Simulation summary

At the DFT-LDA level, orthorhombic HfKBr<sub>2</sub>Cl in Cmcm shows a near-Fermi-level density of states (DOS, window half-width ≈ 0.4 eV) of 0.356 states/eV per atom. At the r²SCAN level, Mn5Al8 in R3m (remark: doubtful) shows a near-Fermi-level density of states (DOS, window half-width ≈ 0.4 eV) of 0.531 states/eV per atom, a spin polarization near the Fermi level of -22.55 % and a maximum site-projected spin moment of 2.503 μB.